Computed values

Within rVV10, HfZrS3Te (Cm) (+1.5% biaxial strain in the (100) plane, other dimensions held) is found to have a lowest optical phonon frequency at Γ (imaginary shown as negative) of 56.37 cm⁻¹.